Calculated properties

When an O atom (bonded to 1 In, 1 Ga and 1 Zn; 3.03 Å from the defect) at an O vacancy (charge 0; the missing O was bonded to 2 In and 1 Zn; nearest metals In at 1.7 Å, In at 2.0 Å, Zn at 2.6 Å, Ga at 3.4 Å and Ga at 3.7 Å) in amorphous InGaZnO4 is calculated with r2SCAN meta-GGA (remark: not checked against measurements; a learned potential made the glass; with the core hole its sign may differ), the initial-state O 1s binding-energy shift (relative to its element's mean in the defect-free film) is -0.08 eV and the initial-state O 1s binding-energy shift (relative to the same atom without the defect) is 0.41 eV.